Calculated properties

Cu4PtCo3 in P2/m, #10, +1.6% biaxial strain parallel to (001), zero out-of-plane strain
functional: r²SCAN
magnetic moment per atom: 0.73 μB per atom

ZnPb3Se4 in R-3m, #166
functional: GGA-PBEsol
volume: 25.7 A^3/atom